Simulation summary

DD-r2SCANH with spin-orbit coupling predicts that LiNpO4 in Cmmm has a calculated bandgap of 2.6 eV.